Simulation summary

Ag2BiNi2As3O12 [I4_1/acd] (temperature: 300) was studied in r2SCAN+U, where its share of the heat-carrying phonons' scattering that is by four-phonon collisions at 300 K by the Boltzmann equation in r2SCAN+U equals 10.6 % and its free path beyond which half of the heat is carried at 300 K by the Boltzmann equation in r2SCAN+U equals 25.0 nm.
NO2F [Aea2] was studied in BSE on r2SCAN, where its linear dichroism of the F K edge equals 12.48 Mb and its depth of the F K edge's first peak under the conduction band by the Bethe-Salpeter equation equals 6.6 eV.
Hf4MoN2 [I4/mmm] was studied in DFT (PBEsol), where its bulk modulus equals 202 GPa.
TiPt2O6 [P2_12_12] was studied in r2SCAN+U, quasi-harmonic to first order, where its mean linear thermal expansion at 300 K by r2SCAN+U equals 5.0 10⁻⁶/K, its mean linear thermal expansion from 300 to 1000 K by r2SCAN+U equals 6.5 10⁻⁶/K, its mean Grüneisen parameter at 300 K by r2SCAN+U equals 1.20 and its thermal pressure coefficient at 300 K by r2SCAN+U equals 3.33 MPa/K.
Nb2Au3Cu3Se8 [R3m] (temperature: 300) was studied in r2SCAN meta-GGA, where its lattice thermal conductivity in its best direction at 300 K by the Boltzmann equation in r2SCAN equals 0.67 W/(m K), its mean lattice thermal conductivity with one isotope of each element at 300 K by the Boltzmann equation in r2SCAN equals 0.58 W/(m K), its share of the heat-carrying phonons' scattering that is by four-phonon collisions at 300 K by the Boltzmann equation in r2SCAN equals 32.0 %, its free path beyond which half of the heat is carried at 300 K by the Boltzmann equation in r2SCAN equals 17.8 nm, its lattice thermal conductivity along a at 300 K by the Boltzmann equation in r2SCAN equals 0.53 W/(m K) and its lattice thermal conductivity along b at 300 K by the Boltzmann equation in r2SCAN equals 0.53 W/(m K).
Within HSE06 with spin-orbit coupling where it matters, over all directions, ZnSi7P2 [P-4m2] is found to have a mean electron mass of 0.34 electron masses.
Within r2SCAN meta-GGA, Rb2W3O12Te [P31c] is found to have a net moment of 0.00 μB per atom.
GaInP2 [P3m1] (bands: hse06, direction: fastest, kelvin: 300, field: 20, length: 50, height: 0.5) was studied in ensemble Monte Carlo (on r2SCAN's valleys corrected by HSE06, with an input set by hand) (remark: with an input chosen by hand), where its maximum drift velocity of electrons equals 2.12 10⁷ cm/s, its field at which electrons reach 90% of their maximum velocity equals 11 kV/cm, its field at the electrons' peak velocity equals 16 kV/cm, its fall of the electrons' velocity between the field of its maximum and twice that field equals 29 %, its drift velocity of electrons at 20 kV/cm equals 2.03 10⁷ cm/s and its mean energy of electrons at 20 kV/cm equals 0.244 eV.
NiSi3P4 [I-42m] was studied in r2SCAN meta-GGA, where its bulk modulus equals 116 GPa.
Within HSE06 hybrid DFT, Ta2Zn4O9 [P-3c1] is found to have a calculated least direct gap of 4.87 eV.
Within r2SCAN meta-GGA, K2Ge2TaNbO10 [Pna21] is found to have a shear modulus of 44 GPa and a Young's modulus of 109 GPa.
Within AMSET without the carriers' screening of phonons (r2SCAN's bands fitted to HSE06's, with spin-orbit coupling), AuCu8Ag3O6 [P-1] is found to have a mobility of electrons at 600 K by AMSET of 13 cm²/(V s), a peak power factor with electrons at 600 K by AMSET of 8.9 μW/(cm K²), a Seebeck coefficient with 10¹⁹ electrons per cm³ at 600 K by AMSET of -423 μV/K, a peak figure of merit with electrons at 600 K for an assumed lattice of 0.40, a mobility of electrons at 600 K by AMSET along the second-best axis of 12 cm²/(V s) and a rate at which polar phonons scatter electrons in the pure crystal at 600 K of 116.2 per ps.
Within TASK, Be3CdTe4 [I-42m] is found to have a calculated excess of the least direct gap over the band gap in TASK of 0.26 eV.
InCdMg5NaO8 [Pm] was studied in r2SCAN meta-GGA, where its net moment equals 0.00 μB per atom.
V6FeSi [Pm-3] was studied in r2SCAN meta-GGA, where its density equals 6.42 g/cm³, its energy above competing phases equals 17 meV/atom, its cohesive energy equals 4.95 eV/atom and its states at Fermi level equals 0.87 per eV per atom.
A (011)-oriented surface of ZnCuRb2SiAs3 [Pm] was studied in r2SCAN+rVV10, where its surface energy equals 0.45 J/m².